Computed values

- ZrO2 (space group P42/nmc), at 2.5 GPa: PBE electron effective mass m* 0.80 m0
- rhombohedral BiAlO3 (space group R3c): PBEsol electron effective mass m* 0.41 m0